Computed values

| formula | symmetry | case | method | result |
|---|---|---|---|---|
| AgInGeS4 | I-4 | Pb substituting for In, 1 in 5 | DFT (LDA) | total spin magnetic moment of the cell 0.924 μB; maximum site-projected spin moment 0.171 μB |
| Cd$_{2}$Ba$_{2}$Sb$_{3}$ | C2/m | neutral Ba vacancy (10-fold site), 28-atom cell | DFT-r2SCAN | calculated largest energy gap near the Fermi level 0.256 eV; calculated gap between the highest occupied and lowest unoccupied levels 0.000 eV |